dimerized Ge(100)-(2×1), θ(H) = 1 ML, one H on every dimer atom, reaction Ge-H* + MoO2Cl2 → Ge-Cl* + MoHO2Cl (ligand's swap with surface hydrogen), in-plane supercell area 1.28 nm²
functional: r2SCAN+rVV10
R(Ge-Cl) in the transition-state geometry, new bond: 2.56 angstrom
R(Mo-H) in the transition-state geometry, new bond: 1.79 angstrom
R(Ge-H) in the transition-state geometry, bond broken: 1.92 angstrom
R(Mo-Cl) in the transition-state geometry, bond broken: 2.49 angstrom
lower bound on the TS imaginary frequency: 84 cm^-1

Si0.5Ge0.5(100)-(2×1), with one H on each dimer atom, etch step (*Si)2(*SiH)GeH + Cl2(g) → (*Si)2GeHCl + *SiHCl (Cl2 breaking the Ge-Si dimer bond), at a site where one Ge atom starts bonded to H at 1.54, Si at 2.40, Si at 2.41, Si at 2.44 Å, 1.22 nm² cell
functional: r2SCAN+rVV10
remark: one random arrangement of the alloy
interatomic Ge-Cl distance in the activated complex (bond made by the reaction): 2.70 angstrom
interatomic Si-Cl distance in the activated complex (bond made by the reaction): 4.59 angstrom
r‡(Cl-Cl), bond cleaved in the reaction: 2.28 angstrom
interatomic Ge-Si distance in the activated complex (bond cleaved by the reaction): 2.75 angstrom
lower bound on the magnitude of the transition-state imaginary frequency: 121 cm^-1